Simulation summary

the reaction HCOOH* → COOH* + H* on Rh(111) precovered with 1.9 acac per nm² (1.57 nm² cell, acac: acetylacetonate) was studied in RPBE//rev-vdW-DF2 (remark: not checked against measurements), where its reaction energy (each species adsorbed separately) equals -0.62 eV. The reaction Ga-O + H2S → Ga-SH + H-O of one molecule with one Ga-O bond in amorphous Ga2O3 (at one 1.79 Å bond picked for a low transition state and for a low product, with the attacked Ga bonded to 4 O, and the leaving O to 2 Ga at an angle of 103° to the bond) was studied in r2SCAN+rVV10 (remark: this method missed its lab check on reaction energies; a learned potential made the glass; other bonds change too; the search is unsure in glasses with a metal; the molecule falls apart with next to no barrier; the attacked bond doesn't fully break), where its reaction energy (from the free gas and the empty glass, negative if favourable) equals -1.11 eV. The reaction AlMe2* → AlMe* + Me* (further dissociation; following AlMe3 → AlMe2* + Me*; the grafted Al is bonded to three Pt of the surface) on Pt(111) clean surface (cell cross-section 1.07 nm² parallel to the surface) was studied in RPBE//r2SCAN+rVV10 (remark: not checked against measurements; a ligand had already left the adsorbed group, unlike in the equation; its electronic state is in doubt; the initial surface has a lower form; the starting fragment isn't quite the equation's; the starting surface has a lower form), where its reaction energy equals 1.05 eV and its reaction energy (to the product, at the best site found) equals -0.09 eV. Within r2SCAN+rVV10, the etch step *RuCl + *Cl → RuCl2(g) (the Ru is an adatom, and takes Cl from the terrace) on RuAl(110) surface carrying 1.0 Cl atoms per nm² on its terrace (simulation cell with a 1.00 nm² cross-section parallel to the surface) (remark: not checked against measurements; r2SCAN+rVV10's magnetism here may be an artefact) is found to have a reaction energy (to the adsorbed products, before desorption) of 0.32 eV. the reaction Hf(N(CH3)2)3(Cp)* + H* → Hf(N(CH3)2)3* + CpH* on Hf/N-terminated HfN(100) was studied in r2SCAN+rVV10//rev-vdW-DF2 (remark: this method puts whole depositions too far uphill), where its reaction energy (each species adsorbed separately) equals -0.41 eV. Within rev-vdW-DF2, CH3CCHNCH3(ads) → CH3NCHCCH2(ads) + H(ads) on Al/Cu-terminated θ-CuAl2(101) (remark: not checked against measurements; the surface itself rearranges) is found to have a reaction energy (each species adsorbed separately) of 0.13 eV. The reaction B-N + CH3OH → B-OCH3 + H-N of one molecule with one B-N bond in SiBCN (amorphous, 8 at% H, model formula Si28B24N54C8H10) (single site chosen for low TS energy: bond length 1.46 Å, attacked B bound to 2 N and 1 C, leaving N bound to 1 B and 2 Si at 109° and 114° to the reacting bond) was studied in r2SCAN on r2SCAN+rVV10 geometries (remark: the same calculation in r2SCAN+rVV10 missed its lab check on reaction energies; the glass is a bond-switching model; this glass's gap and easiest reactions may be those of defects; the attacked bond doesn't fully break), where its reaction energy (from the free gas and the empty glass, negative if favourable) equals -0.43 eV. the elementary step CH3CH(CH3)NCH* + * → CH3C(CH3)NCH* + H* on NiAl(100) with Al termination was studied in RPBE//rev-vdW-DF2 (remark: not checked against measurements), where its reaction energy (each species adsorbed separately) equals 0.40 eV.